First-principles data

At the DFT (PBEsol) level, a neutral indium vacancy defect (VIn) in magnesium indium selenide MgIn2Se4 [P-42m] (pure-element reservoirs, 28-atom supercell) shows an energy of formation of 3.4 eV.
According to MACE-MPA-0 (machine-learned potential), a neutral Co vacancy in Ta4FeCo [I422] (24-atom cell, from the pure elements) has an energy of formation of 2.5 eV.
According to r2SCAN meta-GGA, a neutral sulfur self-interstitial (S_{i}) in ordered Mg0.4Cd0.6S0.2Se0.8 [Cm] (pure-element reservoirs, 30-atom supercell) has an energy of formation of 1.0 eV.
At the PET-OMAD-S (machine-learned potential) level, a neutral aluminum vacancy defect (VAl) in calcium platinum aluminum germanide CaPt2AlGe [P4/nmm] (pure-element reservoirs, 30-atom supercell) shows an energy of formation of 2.5 eV.
According to PET-OMat-S (machine-learned potential), a neutral bismuth vacancy defect (VBi) in Sc-Ni-Bi compound Sc5Ni2Bi [I4/mcm] (pure-element reservoirs, 32-atom supercell) (remark: doubtful: it relaxed to a cell whose proportions differ from the given one's by over 8%) has an energy of formation of 2.7 eV.
According to HSE06 hybrid DFT, a neutral F vacancy (site 3 of 6) in a sheet of ZnBi2F12 (30-atom cell, from the pure elements) (remark: doubtful: it includes the strain energy of another functional's geometry) has an energy of formation of 2.1 eV.
According to DFT (PBEsol), a neutral gold vacancy defect (VAu) (9-fold site) in Au-Al compound Au2Al [Cmc2_1] (36-atom cell, Al-rich growth conditions) has an energy of formation of 0.4 eV.
According to DFT (PBEsol), a neutral molybdenum vacancy defect (VMo) (next to 6 C) in CrMoCN [P-3m1] (pure-element reservoirs, 32-atom supercell) has an energy of formation of 4.4 eV.
According to r2SCAN+SOC, a neutral calcium-on-tantalum antisite defect (CaTa) in CaTaNO2 [I4/mcm] (pure-element reservoirs, 40-atom supercell) has an energy of formation of 7.0 eV.
According to r2SCAN+SOC, a neutral tin vacancy defect (VSn) (site 5 of 6) in Si7GeSn6 [Imm2] (pure-element reservoirs, 28-atom supercell) (remark: doubtful: it includes the strain energy of another functional's geometry) has an energy of formation of 1.7 eV.
At the WC level, a neutral nitrogen vacancy defect (VN) (next to 3 Ta and 3 W) in TaW2CN2 [P3m1] (pure-element reservoirs, 24-atom supercell) (remark: doubtful: it includes the strain energy of another functional's geometry) shows an energy of formation of 3.4 eV.
At the SOGGA11 level, a neutral selenium-on-sulfur antisite defect (SeS) (site 1 of 2) in Y4AgSeS2 [P2/m] (pure-element reservoirs, 32-atom supercell) (remark: doubtful: it includes the strain energy of another functional's geometry) shows an energy of formation of 0.2 eV.
According to r2SCAN-L, a neutral niobium vacancy defect (VNb) (site 1 of 4) in ordered Ta0.125Nb0.875As0.375P0.625 [C2] (pure-element reservoirs, 32-atom supercell) (remark: doubtful: it includes the strain energy of another functional's geometry) has an energy of formation of 3.9 eV.
At the r2SCAN+D3(BJ)-ATM level, a neutral rubidium vacancy defect (VRb) in rubidium mercury fluoride RbHg2F5 [Immm] (pure-element reservoirs, 32-atom supercell) shows an energy of formation of 6.3 eV.
According to MACE-MPA-0 (machine-learned potential), a neutral lanthanum vacancy defect (VLa) in lutetium lanthanum oxide LuLaO2 [R-3m] (pure-element reservoirs, 28-atom supercell) has an energy of formation of 0.3 eV.
At the HSE06 hybrid DFT level, a neutral zinc self-interstitial (Zn_{i}) in cadmium zinc selenide CdZn2Se3 [I-4m2] (pure-element reservoirs, 30-atom supercell) (remark: doubtful: it includes the strain energy of another functional's geometry) shows an energy of formation of 2.7 eV.